Simulation summary

Compound, Space group, Functional, Remark, Result
Co4Mn3Fe intermetallic, Im-3m, DFT (PBEsol), -, energy of mixing from CoFe and CoMn in the Pm-3m structure 1.683 meV/atom; Poisson's ratio (Hill average) 0.281; longitudinal speed of sound in a polycrystal 6.633 km/s; transverse speed of sound in a polycrystal 3.662 km/s; elastic Debye temperature 544.5 K
Co2MnFe, P4/mmm, hybrid DFT (HSE06), doubtful, energy of mixing from CoFe and CoMn in the Pm-3m structure -18.63 meV/atom